Simulation summary

When GeSnS2Te2 [P3m1] is calculated with HISS, the computed Eg is 0.00 eV.

We ran PET-OMat-S (machine-learned potential) on GaCo4Nb [F-43m] and found that its longitudinal sound velocity vl (polycrystalline) is 5.559 km s⁻¹, its isotropic aggregate VS is 2.599 km s⁻¹ and its Debye temperature derived from elastic moduli is 378.2 K.

We ran LMBJ on ordered Sr0.25Ba0.75S [P4/mmm] and found that its mh* (harmonic average over directions) is 0.776 m0.

We ran DFT (PBEsol) on Li3TaSSe3 [R3m] and found that its polycrystalline shear modulus in the Voigt-Reuss-Hill approximation is 5.69 GPa, its Young's modulus (Voigt–Reuss–Hill average) is 14.42 GPa, its elastic stiffness coefficient c11 is 17.19 GPa, its elastic stiffness coefficient c12 is 4.72 GPa, its elastic stiffness coefficient c13 is 8.59 GPa and its elastic stiffness coefficient c33 is 14.89 GPa.

We ran LMBJ on defect zinc-blende Si3P4 (biaxial ε∥ = +1.5%, (110) plane) and found that its computed Eg is 0.73 eV.

We ran DFT (r2SCAN) on Cu2Ru4MoW [Amm2] and found that its density of states within about 0.2 eV of the Fermi energy is 0.884 states/eV per atom.

We ran DFT (r2SCAN) on Ag2InBS4 [I-4] and found that its lattice parameter a is 5.658 Å, its c-axis length is 10.11 Å, its density is 4.820 g/cm3, its mean nearest-neighbor separation is 2.165 Å, its minimum first-shell coordination distance d_min of S is 1.940 Å and its distance from S to its farthest first-shell neighbor is 1.940 Å.

When KLaSe2 [P63/mmc] is calculated with r²SCAN+D3(BJ)-ATM, the static relative permittivity is 11.6.